First-principles data

formula, symmetry, system, functional, remark, formation energy in the +2 charge state with the Fermi level at the valence band maximum [eV], formation energy in the +1 charge state with the Fermi level at the valence band maximum [eV], formation energy in the 0 charge state with the Fermi level at the valence band maximum [eV]
monoclinic WO3, P2_1/c, "vacancy on the oxygen sublattice, at (0.22, 0.04, 0.51), Wyckoff 4e, for the growth condition that minimizes the defect's E_f", r2SCAN with HSE06 band edges, further charges may be stable, -4.13, -1.24, 1.66